DFT results

## wurtzite GaN (P63mc), interstitial Fe, charge +1, spin 3/2, about C3v symmetry, nucleus: Ga with 4 N at 1.92 to 2.01 Å and 1 Fe at 2.53 Å, 2.53 Å from the atom with the most spin, mean of 3 alike
HSE06 results
remark: the sign means little, as η is near 1
e²qQ/h for ⁶⁹Ga: -18.4 MHz
asymmetry parameter η: 0.99